Calculated properties

Compound & Space group & System & Theory & Remark & Formation enthalpy [eV per atom] \\
\hline
monoclinic PtLi$_{3}$Sn$_{4}$ & P2/m & - & PET-OMAD-S (machine-learned potential) & doubtful: it relaxed to a cell whose proportions differ from the given one's by over 8% & -0.29 \\
CoCu3In4 & P3m1 & - & GGA-PBE & - & 0.35 \\
orthorhombic NaLaZr$_{2}$O$_{6}$ & Amm2 & - & LDA & doubtful: it includes the strain energy of another functional's geometry & -3.45 \\
tetragonal Cs$_{2}$PbSnI$_{6}$ & P4/m & - & PET-OMat-S+D3(BJ) (machine-learned potential) & - & -1.27 \\
monoclinic Co$_{3}$ZnF$_{8}$ & P2/m & - & r²SCAN & doubtful: it includes the strain energy of another functional's geometry & -2.31 \\
LaLuGeI$_{2}$ & - & free-standing 2D crystal & SevenNet-l3i5 (machine-learned potential) & - & -1.29 \\
trigonal WMoAl$_{10}$ & P312 & - & r²SCAN & doubtful: it includes the strain energy of another functional's geometry & -0.22 \\
trigonal In$_{2}$AlPSb$_{2}$ & P3m1 & - & GGA-PBEsol & - & -0.12 \\